crystal; system; theory; remark; on-site force constant of Na (softest direction) [eV/Å²]; on-site force constant of Na (intermediate direction) [eV/Å²]; on-site force constant of Na (stiffest direction) [eV/Å²]
3C-SiC; Na_C center, +2 charge state, spin 1/2, Na relaxed off-center; PBEsol; "its small supercell probably lowers the symmetry; from a small supercell, whose images affect the defect strongly; rough, as an atom is too loosely held to be harmonic"; 1.6; 6.1; 14.4